Within r2SCAN, with a whole hole, CsNi$_2$B$_2$ in Cmcm, #63 (element: B, hole: whole) is found to have a first inflection point of the B K-edge with a full core hole of 187.5 eV, a position of the lowest-energy peak in the boron K-edge X-ray absorption spectrum calculated with a full 1s core hole of 189.3 eV, a X-ray absorption cross section at the first maximum of the boron K edge in the full-core-hole approximation of 2.868 Mb and a B K-edge XAS energy at maximum intensity, E$_{max}$ (FCH) of 189.3 eV.